amorphous indium-gallium oxide (2:1 In:Ga), O atom (bonded to 2 In and 1 Ga; 2.83 Å from the defect) (the higher in shift of 2 such) at an O vacancy (charge 0; the missing O was bonded to 3 In and 1 Ga; nearest metals In at 1.7 Å, In at 2.0 Å, Ga at 2.2 Å, In at 2.7 Å and Ga at 3.3 Å)
functional: DFT (r2SCAN)
remark: not checked against measurements; a learned potential made the glass; includes a lasting rearrangement of the glass; with the core hole its sign may differ
initial-state chemical shift of the O 1s binding energy from its mean in the defect-free film: 0.27 eV
initial-state chemical shift of the O 1s XPS binding energy from the same atom's defect-free value: 0.21 eV

single Zn dopant replacing a host atom 4.4 Å under the Mo(110) surface
functional: BEEF-vdW on rescaled rev-vdW-DF2 geometries
remark: the same calculation in rev-vdW-DF2 missed its lab check on pure metals
ΔE_sub (Zn from Zn(s), Mo to Mo(s)): 0.53 eV

cleavage of the Si–O bond in Si(OH)3-OH by aqueous H2F3⁻, 1 M etchant, 3 more waters treated explicitly, associative channel
functional: ωB97M-V/C-PCM//B3LYP-D4
remark: this method missed its lab check
G(reactant complex) − G(separated reactants) at 25 °C: 20.2 kJ/mol
ΔG_TS1 referenced to the separate reactants (Si–F bond making and H transfer, T = 25 °C): 51.9 kJ/mol
ΔG(INT) vs. separated reactants (adduct, 25 °C): 19.7 kJ/mol
Gibbs energy at 25 °C of the second transition state, where the silicon–oxygen bond breaks, referenced to infinitely separated reactants: 24.5 kJ/mol
relative Gibbs energy of the post-reaction complex (25 °C, separated reactants as zero): -9.4 kJ/mol

Si (P6_3/mmc), Sn-on-Si substitutional defect at the (0001)-plane I3 (T2) SF, in the q = 0 charge state
functional: r2SCAN (VASP)
remark: not checked against measurements
segregation energy at the site closest to the fault plane (negative = bound): 0.011 eV
Δγ per 1% of sites (dilute random solution estimate): 1.1 mJ/m²

amorphous SiO2 with 4.1 OH per nm², C atom (in C12H34N4Zr; bonded to 3 H and C; 1.3 Å above the adsorbate-free surface's top heavy atom; one of 3 alike) of reacted Zr(NEtMe)4 (turned into C12H34N4Zr (with H2 from the slab, on O)), coverage 0.69 per nm²
functional: HSE06 ΔSCF on r2SCAN+rVV10 geometries
remark: not checked against measurements; one small patch, and a learned potential made the glass; the surface is metastable, as it has a lower form; other products may be lower
core-level C 1s binding-energy shift (relative to C bonded to 3 H and C in gaseous Zr(NEtMe)4): 0.55 eV

Al-substituted wurtzite Ga0.75Sc0.25N (8.33% cation-site substitution), zero pressure, one Ga32Sc12Al4N48 SQS
functional: r2SCAN+rVV10
average Bader charge per Ga atom: 1.65 e
average Bader charge per Al atom: 2.49 e
average Bader charge per Sc atom: 1.89 e
average Bader charge per N atom: -1.78 e

wurtzite Al0.67Sc0.33N(0001) sandwiched between short-circuited W-terminated WN(0001) electrodes, WN of NiAs structure type constrained to the film's in-plane cell, ordered alloy 8 cationic layers thick with minority cations along zigzag chains, one domain, sharp interfaces
functional: r2SCAN+rVV10
remark: not checked against measurements
algebraically smaller principal strain of the electrode made commensurate with the film (compression negative): -0.3 %
upper principal value of the electrode's lattice-mismatch strain when fitted to the film (positive if stretched): 0.2 %

Ruddlesden-Popper Sr4Ti3O10 with 1 Sn for Ti in 2 formula units, stress-free, space group C2/m, the ideal Ruddlesden-Popper cell's axes a ≤ b
functional: PBEsol on r2SCAN+rVV10 geometries
remark: this method missed its lab check
ε_∞ along a: 5.36
high-frequency relative permittivity ε_∞ in the b direction: 5.36
cc component of the high-frequency dielectric tensor ε_∞: 5.20

Cl-doped β-Ga2O3 (C2/m, 5.56% of O sites substituted, 3.2×10²¹ cm⁻³), periodic array of neutral dopants, site beside 3 Ga (1 of them tetrahedral), at the undoped r2SCAN lattice, no spin-orbit coupling
functional: TASK on r2SCAN geometries
remark: the same calculation in HSE06 missed its lab check
ΔE_BM (pristine host, rigid-band model, equal electron density): 1.821 eV
optical effective mass of the undoped host in the rigid-band approximation at the same electron concentration: 0.597 m0
unscreened plasma frequency ħω_p (rigid-band model of the undoped host, same electron density): 2.71 eV

Ir self-adatom on Ir(110)
functional: RPBE
remark: the same calculation in r2SCAN+rVV10 missed its lab check on barriers
adatom migration barrier for hopping in the most favourable direction: 0.939 eV
adatom migration barrier for hopping in the second most favourable direction: 1.333 eV
activation barrier for atomic exchange between the adatom and the surface layer: 0.922 eV

organosilicate glass (SiCOH) with one methyl group to three Si (modelled as Si30C10O55H30), reaction Si-CH3 + HCl → Si-Cl + CH4 of one molecule with one Si-CH3 bond, at one 1.84 Å bond picked as typical, with the attacked Si bonded to 3 O and 1 C, and the leaving C to 3 H and 1 Si at angles of 107°, 113° and 114° to the bond
functional: r2SCAN on r2SCAN+rVV10 geometries
remark: barely checked against measurements; the glass is a bond-switching model; probably about 0.2 eV too low, to judge by coupled cluster on molecules
E(TS) − E(free molecule) − E(empty glass): 1.92 eV
barrier to reaction from the molecule's energetically most favourable state beside the bond: 2.14 eV

Ruddlesden-Popper-type Sr4Ti3O10 with 2 La and 2 Al substituting for Sr and Ti, respectively, per 2 formula units, lowest arrangement found, stress-free, space group P1, the ideal Ruddlesden-Popper cell's axes a ≤ b
functional: DFT (LDA)
remark: not checked against measurements; functionals disagree on whether it's polar; its symmetry isn't settled; includes local shifts around the defects
average Ti polar off-centering along a: 0.000 Å
site-averaged Ti polar displacement δ_b: 0.000 Å
average polar displacement of Ti along c: 0.014 Å

formation of the GeI⁺/F⁻ ion pair in electron collisions with free GeFI molecules
functional: ωB97M-V//ωB97X-D3(BJ)
remark: not checked against measurements
thermodynamic energy threshold E_thr at 0 K: 9.14 eV

gaseous BCl2(StBu)⁻, doublet, anion of: (tert-butanethiolato)dichloroborane
functional: ωB97X-D3(BJ)
E_ZPE: 3.513 eV

bare NiAl(110) versus amorphous HfO2 with 6.7 OH per nm², initial uptake of tetrakis(dimethylamido)hafnium with no inhibitor, precursor at 10 Pa
functional: transition-state theory on r2SCAN+rVV10 (no better than guessing on published processes)
remark: this method missed its lab check on sticking probabilities; first steps on ideal surfaces, not a film's selectivity; one patch of a glass that a learned potential made; this approach missed its lab check on selectivity; uptake on NiAl(110) may be too high
log10 of the uptake rate on NiAl(110) over that on HfO2 at 150 °C: 0.0
log10 of the uptake rate on NiAl(110) over that on HfO2 at 250 °C: 0.0
log10 of the uptake rate on NiAl(110) over that on HfO2 at 350 °C: 0.0

cubic In2O3, nickel substitutional on indium (NiIn), on In bonded to 6 O at 2.18 Å on average, magnetization 1 μB per cell at charge 0 and 2 μB per cell at charge -1
functional: hybrid DFT (HSE06)
remark: such values missed their lab check
E_rel (q = 0, from the q = -1 geometry): 0.96 eV
Huang–Rhys factor on the q = 0 potential energy surface, starting from the q = -1 structure: 22
effective phonon energy at charge 0, 0/-1 configuration coordinate: 40 meV
E_rel (q = -1, from the q = 0 geometry): 1.18 eV
Huang–Rhys factor on the q = -1 potential energy surface, starting from the q = 0 structure: 30
effective phonon energy at charge -1, 0/-1 configuration coordinate: 36 meV

beta-Ga2O3 (C2/m), Ag on Ga's site, on the Ga site with 6 O neighbours at a mean 2.00 Å, net spin 0 μB at charge +2 and 1 μB at charge +1
functional: hybrid DFT (HSE06)
remark: the host also self-traps holes; such energies were too low in their lab check
E_abs for hole photoemission to the valence band from q = +2 (vertical): 1.33 eV

HfCp2Cl2 adsorbed on amorphous HfO2 with 6.7 OH per nm², molecular adsorption, coverage 0.84 nm⁻²
functional: rev-vdW-DF2//r2SCAN+rVV10
remark: not checked against measurements; one small patch, and a learned potential made the glass
adsorbate binding energy E_b (more negative = stronger binding): -1.17 eV

amorphous Si2N2O network, reaction Si-O + HCl → Si-Cl + H-O of one molecule with one Si-O bond, attack on Si bonded to 1 O and 3 N, cleaving one typical 1.64 Å bond to O that bridges 2 Si at 126°
functional: PBE0-D3(BJ) on r2SCAN+rVV10 geometries
remark: a learned potential made the glass
theoretical zone-center band gap of the bare supercell before adding the molecule: 5.91 eV
theoretical Γ-point band gap of the supercell in the pre-reaction complex: 5.94 eV
theoretical Γ-point band gap of the cell at the transition state: 5.85 eV
theoretical E_g(Γ) of the product cell: 6.00 eV

O atom adsorbed on the Ru(0001) surface
functional: RPBE//rev-vdW-DF2
remark: the same calculation in rev-vdW-DF2 missed its lab check
E_f (vs. H2O(g), H2(g)): -0.18 eV

gas-phase elimination of atomic hydrogen from CH2FCN⁺ yielding CHFCN⁺, parent molecule: fluoroacetonitrile
functional: ωB97M-V//ωB97X-D3(BJ)
remark: not checked against measurements
fragmentation energy at 0 K: 1.36 eV

C (Fd-3m), Ar migration by the interstitial mechanism, path: the lowest for long-range travel, charge 0
functional: DFT (PBEsol)
E_mig: 2.59 eV

Ta2N (P-3m1), random substitution of tantalum by titanium, Ta-site fraction 5%, overall site fraction 3.0/100
functional: DFT (PBEsol)
density ρ: 15.3 g/cm³
(V − V_perfect)/V_perfect at equal number of lattice sites (uncertainty ≥ 0.5 pp): -0.5 %

cyclo[CH(SiH3)CHCHCHCH]* → cyclo[CH(SiH2)CHCHCHCH]* + H* on Si-terminated tetragonal MoSi2(112)
functional: harmonic transition-state theory on rev-vdW-DF2
remark: this method missed its lab check on barriers; the surface itself rearranges
300 °C reverse rate constant per site at unit coverages, log10(k/s⁻¹): -3.3